Q: What does DFT (r2SCAN) give for intermetallic ZrTl3 [Pm-3m]?
A: The magnetization M is 0.00 Bohr magnetons per atom.

Task: estimate the r2SCAN+rVV10 result for NaSe [P63/mmc].
Answer: magnetization M 0.00 Bohr magnetons per atom

Task: estimate the DFT (r2SCAN) result for EuRbAs2O7 [P1] (remark: the magnetic order is undecided).
Answer: magnetization M 0.55 Bohr magnetons per atom

Task: estimate the DFT-PBE result for manganese thallium arsenide (MnTlAs) [P4/nmm].
Answer: magnetization M 0.00 Bohr magnetons per atom

Task: estimate the DFT (r2SCAN) result for lithium hexafluoromanganate(IV) (Li2MnF6) [I4122] (remark: the magnetic order is undecided).
Answer: magnetization M 0.33 Bohr magnetons per atom

Q: What does r2SCAN+rVV10 give for calcium tin bromide (CaSnBr4) [P21/m]?
A: The magnetization M is 0.00 Bohr magnetons per atom.

Q: What does DFT (r2SCAN) give for intermetallic Sc6CoBi2 [P-62m]?
A: The magnetization M is 0.36 Bohr magnetons per atom.

Q: What does DFT-PBE give for SmSI [Pca21] (remark: 4f moments left out)?
A: The magnetization M is 0.00 Bohr magnetons per atom.

Q: What does DFT (r2SCAN) give for Na2KBP2 [I4/mmm]?
A: The magnetization M is 0.00 Bohr magnetons per atom.

Q: What does DFT (r2SCAN) give for thorium dinitride (ThN2) [I4/mmm]?
A: The magnetization M is 0.00 Bohr magnetons per atom.

Task: estimate the DFT (r2SCAN) result for PbOs2O6 [P-1].
Answer: magnetization M 0.00 Bohr magnetons per atom

Q: What does hybrid DFT (HSE06) give for Li15Lu16AuO32 [P1]?
A: The magnetization M is 0.00 Bohr magnetons per atom.

Q: What does DFT-PBE give for AgAuCl4 [C2/c]?
A: The magnetization M is 0.00 Bohr magnetons per atom.

Task: estimate the r2SCAN+rVV10 result for MoI3 [P-62m].
Answer: magnetization M 0.00 Bohr magnetons per atom

Task: estimate the r2SCAN+rVV10 result for Li2SO4·H2O [P21].
Answer: magnetization M 0.00 Bohr magnetons per atom

Q: What does r2SCAN+U give for vanadium rhenium chloride (VReCl6) [P-31m]?
A: The magnetization M is 0.75 Bohr magnetons per atom.